PBEsol run on indium(II) telluride (InTe) in P63/mmc finished: unit cell dimension a = 4.255 Å, c-axis lattice parameter = 7.548 Å, ρ_calc = 6.803 g cm⁻³, mean distance to the closest neighbouring atom = 3.098 Å, average distance from In to its 6 nearest neighbors = 3.098 Å; vs experiment: InTe (tetragonal, I4/mcm): density 6.29 g/cm³
PBE run on CoCuSi4 in R-3m finished: unit cell dimension a = 3.884 Å, c-axis lattice parameter = 18.99 Å, ρ_calc = 4.716 g cm⁻³, mean distance to the closest neighbouring atom = 2.329 Å, closest atom–atom distance = 2.290 Å